Calculated properties

rev-vdW-DF2 run on TaF5 adsorbed on Al-terminated Al3Ta(110) precovered with 3.6 CH3CH(CH2)CH3 per nm², 1.4 nm² cell (remark: the layer rearranges into a higher form than its reference, and a lower one may exist; an adsorbed state may be short-lived) finished: shortest Ta_ads–Ta_surf distance = 2.84 Å, minimum adsorbate–surface Ta–Al distance = 2.90 Å, minimum adsorbate–surface F–Al distance = 1.82 Å, maximum Ta-F bond length within the adsorbate = 2.17 Å